Calculated properties

At the DFT-r2SCAN level, orthorhombic AlGaCa₂O₅(010) [Ima2] shows a valence band maximum below the vacuum level of 6.25 eV.

According to DFT-r2SCAN, trigonal MoBeO₄(101̄2) [P3₁21] has a valence band maximum below the vacuum level of 8.00 eV.

According to r²SCAN+rVV10, orthorhombic BiMg₂CsSe(010) [Cmcm] has a valence band maximum below the vacuum level of 2.34 eV.

At the DFT-r2SCAN level, tetragonal ordered ZnTe₀.₅S₀.₅(102) [I4̄2d] shows a valence band maximum below the vacuum level of 5.77 eV.

According to DFT-r2SCAN, monoclinic Be₂GeO₄(100) [P2₁/c] has a valence band maximum below the vacuum level of 8.05 eV.

According to DFT-r2SCAN, triclinic ordered In₀.₂₅Ga₁.₇₅O₃(110) [P1̄] has a valence band maximum below the vacuum level of 7.13 eV.

According to DFT-r2SCAN, orthorhombic BeMgSiO₄(121) [Pnma] has a valence band maximum below the vacuum level of 6.68 eV.

According to DFT-r2SCAN, monoclinic Rb₂AsTe₂(110) [C2/m] has a valence band maximum below the vacuum level of 3.68 eV.